We ran r²SCAN on ordered W₀.₂₅Mo₀.₇₅P₁.₅Sb₀.₅ (Cm) and found that its density of states within about 0.4 eV of the Fermi level is 0.193 states/eV per atom, its shear modulus (Hill average) is 111.0 GPa, its Young's modulus (Hill average) is 270.3 GPa, its Poisson's ratio (Hill average) is 0.217, its longitudinal speed of sound in a polycrystal is 6.364 km/s and its transverse speed of sound in a polycrystal is 3.824 km/s.

We ran LDA on the Se_Mg defect in MgB₄ (Pnma) (1 in 8) and found that its computed gap between filled and empty levels is 0.000 eV.

When BaSr2Si3O9 (R3m) is calculated with HSE06, the energy of mixing from BaSiO3 and SrSiO3 in the R-3m structure is 11.44 meV/atom.

When the C_B defect in Mg₂B (C2/m) (1 in 18) is calculated with r²SCAN, the density of states within about 0.4 eV of the Fermi level is 0.280 states/eV per atom.

When the Pb_Bi defect (site 2 of 2) in GeBi₄Se₇ (P3̄m1) (1 in 12) is calculated with r²SCAN+rVV10, the substitution energy is 0.27 eV.

We ran r²SCAN+D4 on a sheet of ZnPSeS2 (C2/m) (2 layers) and found that its electron affinity is 3.79 eV.

When the neutral V_As defect (site 4 of 5) in ordered AlP₀.₁₂₅As₀.₆₂₅Sb₀.₂₅ (Cm) (32-atom cell) is calculated with HSE06 (remark: doubtful), the net spin moment of the cell is 0.500 μB and the largest spin moment on one atom is 0.065 μB.

We ran mBEEF on the neutral Bᵢ defect in BaRh₂B₂ (I4/mmm) (25-atom cell) and found that its density of states within about 0.4 eV of the Fermi level is 0.323 states/eV per atom.

We ran r²SCAN on InGaAl2N4 (P3m1) and found that its lattice constant a is 3.223 Å and its lattice constant c is 21.12 Å.

When the (100) surface of RhPt2B (Pmmn) (8.3 Å film) is calculated with WC, the computed band gap is 0.00 eV.

We ran r²SCAN on the Bi_Si defect (next to 4 Hf, 4 Nb and 1 Zr) in ordered Hf₀.₅Zr₀.₅NbSi (I4mm) (1 in 10) and found that its lattice constant a is 3.852 Å, its lattice constant c is 14.82 Å, its mean distance from the doped site to its 9 nearest neighbours is 2.910 Å and its change in volume per atom is 2.299 %.

When the (001) surface of BaMg2Au (Cmcm) (16.8 Å film) is calculated with r²SCAN+SOC (remark: doubtful: it includes the strain energy of another functional's geometry), the surface energy is 0.69 J/m2.

We ran r²SCAN+D3(BJ) on ordered Hf₀.₅Zr₀.₅SeTe (P3m1) (remark: doubtful) and found that its density of states within about 0.4 eV of the Fermi level is 0.227 states/eV per atom.

We ran HSEsol on the Bi_P defect in TaP (I4₁md) (1 in 18) and found that its computed gap between filled and empty levels is 0.000 eV.

When the Pt_Pd defect in PdCuZn₂ (P4/mmm) (1 in 8) is calculated with BEEF-vdW, the density of states within about 0.4 eV of the Fermi level is 0.331 states/eV per atom.

We ran HSE12 on the (100) surface of YInSe3 (P21/m) (20.9 Å film) and found that its computed smallest direct gap is 2.770 eV.